Computed values

Task: estimate the r²SCAN+rVV10 result for a 5-layer stack of MoS2 in AbA CaC AbA BaB AbA stacking (stacking order: bottom → top, anions: uppercase).
Answer: spacing between the facing atomic planes of layers 1 and 2 (from the bottom) 3.099 Å, spacing between the facing atomic planes of layers 2 and 3 (from the bottom) 3.090 Å, spacing between the facing atomic planes of layers 3 and 4 (from the bottom) 3.110 Å and spacing between the facing atomic planes of layers 4 and 5 (from the bottom) 3.119 Å

Task: estimate the optB86b-vdW result for a stack of MoS2, MoS2 and WS2 (bottom to top) in AbA BaB CbC stacking (registry given bottom first, anions in caps, strained to a shared lattice constant a) (remark: not checked against measurements).
Answer: spacing between the facing atomic planes of layers 1 and 2 (from the bottom) 3.056 Å and spacing between the facing atomic planes of layers 2 and 3 (from the bottom) 3.053 Å

Task: estimate the DFT (LDA) result for a 5-layer stack of WSe2 in AbA BcB CaC AcA CaC stacking (stacking order: bottom → top, anions: uppercase) (remark: not checked against measurements).
Answer: spacing between the facing atomic planes of layers 1 and 2 (from the bottom) 3.081 Å, spacing between the facing atomic planes of layers 2 and 3 (from the bottom) 3.088 Å, spacing between the facing atomic planes of layers 3 and 4 (from the bottom) 3.072 Å and spacing between the facing atomic planes of layers 4 and 5 (from the bottom) 3.066 Å

Q: What does optB86b-vdW give for a 5-layer stack of BN in Ab Ca Ab Bc Ca stacking (stacking order: bottom → top, anions: uppercase) (remark: not checked against measurements)?
A: The spacing between the facing atomic planes of layers 1 and 2 (from the bottom) is 3.255 Å, the spacing between the facing atomic planes of layers 2 and 3 (from the bottom) is 3.247 Å, the spacing between the facing atomic planes of layers 3 and 4 (from the bottom) is 3.250 Å and the spacing between the facing atomic planes of layers 4 and 5 (from the bottom) is 3.258 Å.

Q: What does r²SCAN+rVV10 give for a 4-monolayer WS2 film with an AbA BaB AcA CaC layer arrangement (stacking order: bottom → top, anions: uppercase)?
A: The spacing between the facing atomic planes of layers 1 and 2 (from the bottom) is 3.133 Å, the spacing between the facing atomic planes of layers 2 and 3 (from the bottom) is 3.124 Å and the spacing between the facing atomic planes of layers 3 and 4 (from the bottom) is 3.133 Å.

Q: What does rev-vdW-DF2 give for a 4-layer stack of MoSi2N4 in AbBcBbA BcCaCcB CaAbAaC AbBcBbA stacking (stacking order: bottom → top, anions: uppercase) (remark: not checked against measurements)?
A: The spacing between the facing atomic planes of layers 1 and 2 (from the bottom) is 2.992 Å, the spacing between the facing atomic planes of layers 2 and 3 (from the bottom) is 2.990 Å and the spacing between the facing atomic planes of layers 3 and 4 (from the bottom) is 2.992 Å.

Q: What does r²SCAN+rVV10 give for a stack of MoSe2, WSe2 and WSe2 (bottom to top) in AbA BaB CbC stacking (registry given bottom first, anions in caps, strained to a shared lattice constant a) (remark: not checked against measurements)?
A: The spacing between the facing atomic planes of layers 1 and 2 (from the bottom) is 3.262 Å and the spacing between the facing atomic planes of layers 2 and 3 (from the bottom) is 3.282 Å.

Q: What does rev-vdW-DF2 give for a 4-layer stack of H-MoTe2 in AbA BcB CbC BaB stacking (stacking order: bottom → top, anions: uppercase) (remark: not checked against measurements)?
A: The spacing between the facing atomic planes of layers 1 and 2 (from the bottom) is 3.441 Å, the spacing between the facing atomic planes of layers 2 and 3 (from the bottom) is 3.406 Å and the spacing between the facing atomic planes of layers 3 and 4 (from the bottom) is 3.444 Å.

Q: What does rev-vdW-DF2 give for the AbA BcB CbC polytype of 3-layer MoSe2 (stacking order: bottom → top, anions: uppercase) (remark: not checked against measurements)?
A: The spacing between the facing atomic planes of layers 1 and 2 (from the bottom) is 3.158 Å and the spacing between the facing atomic planes of layers 2 and 3 (from the bottom) is 3.165 Å.